Task: estimate the r²SCAN-D4//ωB97X-D3(BJ) result for the unimolecular decomposition of TiClBr₃(g) to TiBr₃(g) and Cl(g) (remark: not checked against measurements).
Answer: bond dissociation energy at 0 K 4.16 eV

Task: estimate the HSE06 ΔSCF on r²SCAN+rVV10 geometries result for an O atom (bonded to H and C, and to Ga of the surface; donating an H bond to O) of intact adsorbed iPrOH on amorphous InGaZnO₄ surface at a coverage of 6.9 OH per nm² (coverage = 0.86/nm2) (remark: not checked against measurements; one small patch, and a learned potential made the glass; the surface is metastable, as it has a lower form).
Answer: core-level O 1s binding-energy shift (relative to O bonded to H and C in gaseous iPrOH) -0.61 eV

Q: What does LAK on r²SCAN geometries give for an In atom (bonded to 6 O at 2.08 to 2.29 Å) in amorphous In-Ga-Zn oxide (In:Ga:Zn = 2:3:1) (defect-free, quenched sample 1) (remark: such values missed their lab check, which had only other elements; a learned potential made the glass)?
A: The quadrupole coupling C_Q of ¹¹⁵In is -237 MHz.

Q: What does r²SCAN-D4//ωB97X-D3(BJ) give for the gas-phase dissociation ZrO(OH) → Zr(OH) + O (remark: not checked against measurements)?
A: The bond dissociation energy at 0 K is 7.94 eV.

Q: What does r²SCAN+rVV10//rev-vdW-DF2 give for the reaction CH3NH2* → CH2NH2* + H* on Al/Ir-terminated IrAl(110) (remark: not checked against measurements)?
A: The reaction energy (each species adsorbed separately) is -0.19 eV.

Task: estimate the transition-state theory on rev-vdW-DF2//r²SCAN+rVV10 result for the reaction O-H* + (O)2TaCl3* → (O)3TaCl2* + HCl (later ligand exchange; following O-H* + TaCl5 → O-TaCl4* + HCl and then O-H* + O-TaCl4* → (O)2TaCl3* + HCl; the grafted Ta is bonded to two O of the surface) on amorphous SiO2 with 4.1 OH per nm² (1.45 nm² cell) (remark: r2SCAN+rVV10 missed its lab check on barriers; may be largely strain; one patch of a glass that a learned potential made).
Answer: log10 of the rate constant of crossing the barrier in s⁻¹ (100 °C) -0.3, log10 of the rate constant of crossing the barrier in s⁻¹ (200 °C) 2.3, log10 of the rate constant of crossing the barrier in s⁻¹ (300 °C) 4.0 and log10 of the rate constant of crossing the barrier in s⁻¹ (400 °C) 5.3

Task: estimate the rev-vdW-DF2//r²SCAN+rVV10 result for Pt(MeCp)Me3 adsorbed on hydroxylated hexagonal La2O3(0001), with 10.0 OH per nm² (molecularly adsorbed at 0.83 per nm²) (remark: not checked against measurements; one of several forms of this termination; the surface is metastable, as it has a lower form).
Answer: adsorption energy (negative if bound) -0.63 eV

Task: estimate the DFT (r2SCAN) result for Sb substituting for Si at the (011) twin boundary in C54 TiSi2 (one solute atom per 1.13 nm², with a the shortest axis and c the longest) (remark: not checked against measurements).
Answer: Rice-Wang change in the work of separation per solute atom (negative if embrittling) (solute at its most stable site on either fracture surface) -1.78 eV, change in the work of separation per area (solute at its most stable site on either fracture surface) -0.25 J/m² and free-surface segregation energy from a substitutional site in bulk TiSi2 (negative if bound) (solute at its most stable site on either fracture surface) -1.90 eV

Q: What does optB88-vdW on rev-vdW-DF2 geometries give for an ordered monolayer of the alkyne C10H18 (R-C≡CH → RCC* + ½ H2, R = octyl) on pristine Cu(111) (packing density 3.64 molecules/nm², 1 per supercell) (remark: not checked against measurements; noisy by about 0.05 eV)?
A: The work function of the uncoated surface is 5.08 eV.

Q: What does transition-state theory on rev-vdW-DF2//r²SCAN+rVV10 give for the reaction Ru(PhEt)(Et-chd) → Ru(PhEt)* + Et-chd (Ru(PhEt)(Et-chd) = (1-ethyl-1,4-cyclohexadiene)(ethylbenzene)ruthenium) at a full inhibitor layer of acetylacetone (enol) (bound by Hacac + NH2* → C5H7O2* + NH3; 3.4 per nm²), less one molecule per cell, on amorphous Si₃N₄ film surface with NH₂ and NH site densities of 4.3 and 4.3 nm⁻², respectively (1.16 nm² supercell, gas pressure 10 Pa) (remark: not checked against measurements; from a constrained structure, not a true saddle; its edge-sharing tetrahedra may be unusually reactive; one patch of a glass that a learned potential made; the slab has a lower form; with estimated vibrations)?
A: The log10 of the rate constant of the reaction from the adsorbed state in s⁻¹ (250 °C) is 5.6.

Q: What does r²SCAN ΔSCF on HSE06 geometries give for an O atom (bonded to 3 Hf at 1.97 to 2.09 Å; 3.8 Å from the defect's centre; 3.2 Å into the amorphous HfO2 from the interface) at an O vacancy (charge +1; spin moment 1 μB; 5.5 Å into the amorphous HfO2 from the interface) in a stack of a-HfO₂ on a-SiO₂ (remark: atoms' shifts narrowly missed their lab check; one small model of the interface; the mean of any spin-split line)?
A: The core-level O 1s binding-energy shift (relative to the mean line inside the amorphous HfO2 without the defect) is -0.08 eV.

Q: What does HSE06 on r²SCAN geometries give for an O atom (bonded to 1 In and 3 Ga; 2.67 Å from the defect) at an O vacancy holding one H (charge -1; as H on metal; the missing O was bonded to 3 Ga; nearest metals Ga at 1.6 Å, In at 1.8 Å, Ga at 2.1 Å, Ga at 3.1 Å and Ga at 3.4 Å) in amorphous In-Ga oxide (In:Ga = 1:5) (remark: such values missed their lab check; a learned potential made the glass; metals trap two of the electrons, and in HSE06 such forms are almost never as stable as charge +1)?
A: The quadrupole coupling C_Q of ¹⁷O is 2.32 MHz.